Within r²SCAN-D4//ωB97X-D3(BJ), dissociative electron capture by gaseous GeF2Br2 to give GeFBr2⁻ and atomic fluorine (remark: not checked against measurements) is found to have a thermodynamic energy threshold E_thr at 0 K of 1.26 eV.

Within ωB97M-V//ωB97X-D3(BJ), the gas-phase dissociative electron attachment e⁻ + Ru(iPrCp) → Ru⁻ + iPrCp (remark: not checked against measurements; an atom's spin-orbit lowering may be too small) is found to have a thermodynamic energy threshold E_thr at 0 K of 2.35 eV.